* AuCuSn₂ [P1], Sn_Cu× (site 1 of 3), 24-atom simulation cell: WC density of states within about 0.4 eV of the Fermi level 0.378 states/eV per atom
* modified-fluorite RuO₂, vanadium atom occupying a Ru lattice site, on 1 of 8 sublattice sites: AM05 density of states within about 0.4 eV of the Fermi level 0.634 states/eV per atom
* α-Ti₃AlC₂, Sb_Ti (3-fold site), on 1 of 24 sublattice sites: DFT (PBEsol) density of states within about 0.4 eV of the Fermi level 0.334 states/eV per atom
* BaPd3Ga4 [P4/mmm], neutral Ba interstitial, 32-atom cell: HISS density of states within about 0.4 eV of the Fermi level 0.355 states/eV per atom
* LiSr₃Ru₂O₉ [P3̄], V_Sr× (site 1 of 2), 45-atom simulation cell: r²SCAN+SOC density of states within about 0.4 eV of the Fermi level 0.533 states/eV per atom
* Ni2In3Sb [Fmm2]: optPBE-vdW density of states within about 0.4 eV of the Fermi level 0.483 states/eV per atom
* La₈Ir₃Te₄Se [R3̄m], Laᵢ×, 32-atom simulation cell: r²SCAN+rVV10+SOC density of states within about 0.4 eV of the Fermi level 0.663 states/eV per atom
* Cu₃Sn₂Bi [P6₃/mmc], In_Sn, on 1 of 12 sublattice sites: DFT (PBEsol) density of states within about 0.4 eV of the Fermi level 0.381 states/eV per atom
* Ti6NO [R-3], F substituting for O, 1 in 4: hybrid DFT (HSE06) density of states within about 0.4 eV of the Fermi level 0.358 states/eV per atom
* Zr₃TaSi₄C₈ [P1]: DFT (r2SCAN) density of states within about 0.4 eV of the Fermi level 0.183 states/eV per atom, energy of mixing from TaSiC2 and ZrSiC2 in the Cm structure -8.631 meV/atom
* La₈AsTe₄S₃ [R3̄m], V_La× (next to 1 As, 2 S and 3 Te), 32-atom simulation cell: vdW-DF3-opt2 density of states within about 0.4 eV of the Fermi level 0.457 states/eV per atom
* TaPd₂ [Immm], Ag_Ta, on 1 of 9 sublattice sites: HISS density of states within about 0.4 eV of the Fermi level 0.409 states/eV per atom
* Hf4Co7Ge6 [Im-3m], Ta substituting for Hf, 1 in 8: DFT (PBEsol) density of states within about 0.4 eV of the Fermi level 0.570 states/eV per atom
* Sc4Ge3 [I-43d], Sn substituting for Ge, 16.7% Sn: hybrid DFT (HSE06) density of states within about 0.4 eV of the Fermi level 0.385 states/eV per atom
* IrPt₃Ge₄ [Pm], V_Pt× (site 2 of 3), 32-atom simulation cell: r²SCAN+SOC density of states within about 0.4 eV of the Fermi level 0.269 states/eV per atom
* V15Co [Cmmm], neutral V vacancy (site 4 of 7), 32-atom cell: DFT (LDA) density of states within about 0.4 eV of the Fermi level 1.443 states/eV per atom